| crystal | case | theory | remark | result |
|---|---|---|---|---|
| amorphous GeSe with one added Ru atom | for q = +4, averaged over cells with only the lowest-energy site of each counted | r²SCAN | a learned potential made the glass; charge or spin leaves the guest in some cells | Bader charge on the Ru atom 0.03 e; total magnetization 0.0 μB |
| bare Si0.5Ge0.5(100), with buckled dimers (p(2×2)) | Ru atom (bonded to H and 6 C, and to 2 Si and Ge of the surface) of intact adsorbed Ru(EtCp)2, coverage 0.82 per nm² | r2SCAN on r2SCAN+rVV10 geometries | one random arrangement of the alloy; partly dissociated, with a bond stretched by over 18% | ground-state Bader charge of Ru 0.17 e; Q_Bader of Ru (final state, incl. core-hole charge) -0.10 e; Bader electron gain ΔN of the adsorbate in response to core ionization (overestimates the transferred charge) 0.71 |
| hydroxylated α-Al₂O₃(0001) surface with 15.3 bridging OH groups per nm² | Ru atom (in a molecule with no bond to the surface; bonded to 7 C) of intact adsorbed tricarbonyl(2,3-dimethylbutadiene)ruthenium, surface concentration Γ = 0.73 nm⁻² | r2SCAN on r2SCAN+rVV10 geometries | - | ground-state Bader charge of Ru 0.75 e; Q_Bader of Ru (final state, incl. core-hole charge) 0.38 e; Bader electron gain ΔN of the adsorbate in response to core ionization (overestimates the transferred charge) 0.06 |
| adsorbate-free Ru(0001) | surface Ru atom (bonded to 9 Ru, and to I of the adsorbate; level with the adsorbate-free surface's top heavy atom; one of 8 alike) beside intact adsorbed TiI4, surface concentration Γ = 0.99 nm⁻² | r2SCAN on r2SCAN+rVV10 geometries | partly dissociated, with a bond stretched by over 18%; at best metastable, as a reacted form is lower | ground-state Bader charge of Ru -0.01 e; Q_Bader of Ru (final state, incl. core-hole charge) -0.28 e; CLS_max − CLS_min for Ru 3d5/2 over like atoms (initial state) 0.07 eV |
| amorphous GeO₂ with one added Ru atom | for q = 0, averaged over cells with only the lowest-energy site of each counted | r²SCAN | a learned potential made the glass | Bader charge on the Ru atom 0.90 e; total magnetization 2 μB |